- bixbyite In2O3 (Ia-3), S on O's site, neutral, 1e20 defects/cm³: HSE06 (partly with r2SCAN force constants) + T-matrix and Boltzmann transport (remark: the same calculation in r2SCAN missed its lab check) mean phonon-defect scattering rate at 0.5 THz (force-constant perturbation only) 0.020 ns⁻¹, mean phonon-defect scattering rate at 1 THz (force-constant perturbation only) 0.32 ns⁻¹, mean phonon-defect scattering rate at 1.5 THz (force-constant perturbation only) 1.8 ns⁻¹, mean phonon-defect scattering rate at 2 THz (force-constant perturbation only) 7.5 ns⁻¹, mean phonon-defect scattering rate at 3 THz (force-constant perturbation only) 51 ns⁻¹, mean phonon-defect scattering rate at 4 THz (force-constant perturbation only) 54 ns⁻¹